Computed values

- TaNbAl2F10 in No. 12: GGA-PBEsol (remark: doubtful: it relaxed to a cell whose proportions differ from the given one's by over 8%) volume 12 Å³ per atom
- Co21Ni2Pt in No. 71: r2SCAN meta-GGA volume 11 Å³ per atom